Calculated properties

polar Pca2₁ phase of ZrO2 with 6.25 cat.% Gd and compensating vacancies on 1.56% of O sites, Zr30Gd2O63 SQS (one configuration), (001) film strained biaxially by -1%, collective polarization reversal, o-t-o path
functional: HSE06 on r2SCAN+rVV10 geometries
remark: not checked against measurements
switching barrier: 27.6 meV per formula unit

wurtzite-type Al0.67Sc0.33N with gallium substituted on 16.7% of the cation sites, (0001) film, +2% biaxial strain, Al24Sc16Ga8N48 SQS cell, homogeneous polarization switching via the h-BN-like structure
functional: DFT-PBEsol
remark: not checked against measurements
switching barrier: 121.4 meV per formula unit
energy of the reversed state relative to the start, with the dopants left in place: 2.7 meV per formula unit

wurtzite-type AlN with indium substituted on 33.3% of the cation sites, zero stress, single Al32In16N48 SQS, lowest-energy unconstrained switching path found, 48 f.u. reversed
functional: DFT-r2SCAN
remark: not checked against measurements
switching barrier: 89.0 meV per formula unit

wurtzite-type GaN with yttrium substituted on 8.33% of the cation sites, zero stress, single Ga44Y4N48 SQS, lowest-energy unconstrained switching path found, 48 f.u. reversed
functional: DFT-PBEsol
remark: not checked against measurements
switching barrier: 95.6 meV per formula unit

wurtzite Al0.67Sc0.33N with Gd on 12.5% of the cation sites, stress-free, one quasi-random Al26Sc16Gd6N48 cell, uniform polarization reversal through the layered hexagonal structure
functional: r2SCAN+rVV10
remark: not checked against measurements
switching barrier: 112.7 meV per formula unit
energy of the reversed state relative to the start, with the dopants left in place: 11.2 meV per formula unit

polar orthorhombic (Pca21) HfO2 with C on 6.25% of the cation sites, zero stress, single Hf30C2O64 SQS, lowest-energy unconstrained switching path found, 32 f.u. reversed
functional: r2SCAN+rVV10
remark: not checked against measurements
switching barrier: 53.7 meV per formula unit

wurtzite-type AlN with scandium on 16.7% of the cation sites, filling adjoining basal planes sequentially, free of stress, Al40Sc8N48 per cell, easiest unconstrained route found for 180° polarization switching in 48 formula units
functional: HSE06 on r2SCAN+rVV10 geometries
remark: not checked against measurements
switching barrier: 73.9 meV per formula unit

polar Pca2₁ phase of ZrO2 with 3.12 cat.% Mg and compensating vacancies on 1.56% of O sites, film orientation (111), biaxial strain -2%, one Zr31MgO63 SQS, switching path: uniform, polar ↔ spacer layer swap
functional: DFT-PBEsol
remark: not checked against measurements
switching barrier: 37.6 meV per formula unit
energy of the reversed state relative to the start, with the dopants left in place: 27.3 meV per formula unit
spontaneous polarization (half the charge switched along c): 53.0 μC/cm²

wurtzite-type AlN with gadolinium substituted on 8.33% of the cation sites, (0001) film, 0% biaxial strain, one Al44Gd4N48 SQS, lowest-barrier unconstrained switching path found, 48 f.u.
functional: DFT-PBEsol
remark: not checked against measurements
switching barrier: 70.6 meV per formula unit

polar orthorhombic (Pca21) HfO2 with Ta on 12.5% of the cation sites and compensating vacancies on 3.12% of the cation sites, stress-free, one quasi-random Hf27Ta4O64 cell, uniform polarization reversal with the polar and spacer layers swapping roles
functional: DFT (LDA)
remark: not checked against measurements
switching barrier: 110.7 meV per formula unit
energy of the reversed state relative to the start, with the dopants left in place: -6.5 meV per formula unit
spontaneous polarization (half the charge switched along c): 58.2 μC/cm²

wurtzite-type ZnO with magnesium substituted on 33.3% of the cation sites, (0001) film, -3% biaxial strain, one Zn32Mg16O48 SQS, lowest-barrier unconstrained switching path found, 48 f.u.
functional: DFT-r2SCAN
remark: not checked against measurements
switching barrier: 65.5 meV per formula unit

wurtzite GaN with Sc on 25% of the cation sites, with the dopants confined to every second basal plane, stress-free, Ga36Sc12N48 cell, lowest unconstrained path found for polarization reversal in 48 formula units
functional: DFT (LDA)
remark: not checked against measurements
switching barrier: 93.2 meV per formula unit

wurtzite GaN with Sc on 50% of the cation sites, (0001) film at +2% biaxial strain, one quasi-random Ga24Sc24N48 cell, lowest unconstrained path found for polarization reversal in 48 formula units
functional: DFT-r2SCAN
remark: not checked against measurements
switching barrier: 46.0 meV per formula unit

gadolinium- and scandium-doped Pca2_1 ZrO2 with the two dopants on 3.12% and 3.12% of the cation sites respectively and 1.56% of the O sites vacant for charge compensation, zero stress, single Zr30GdScO63 SQS cell, homogeneous polarization switching with polar and spacer layers interchanged
functional: r2SCAN+rVV10
remark: not checked against measurements
switching barrier: 36.1 meV per formula unit
energy of the reversed state relative to the start, with the dopants left in place: 18.8 meV per formula unit
spontaneous polarization (half the charge switched along c): 48.7 μC/cm²

polar orthorhombic (Pca21) ZrO2 with Al on 3.12% of the cation sites and F on 1.56% of the anion sites, stress-free, one quasi-random Zr31AlO63F cell, uniform polarization reversal through the tetragonal structure
functional: DFT (LDA)
remark: not checked against measurements
switching barrier: 35.9 meV per formula unit
energy of the reversed state relative to the start, with the dopants left in place: 8.3 meV per formula unit
spontaneous polarization (half the charge switched along c): 52.7 μC/cm²

polar Pca2₁ phase of ZrO2 with 12.5 cat.% Cr and compensating vacancies on 3.12% of O sites, zero stress, single Zr28Cr4O62 SQS cell, homogeneous polarization switching with polar and spacer layers interchanged
functional: DFT-r2SCAN
remark: not checked against measurements
switching barrier: 66.4 meV per formula unit
energy of the reversed state relative to the start, with the dopants left in place: 38.1 meV per formula unit
spontaneous polarization (half the charge switched along c): 40.7 μC/cm²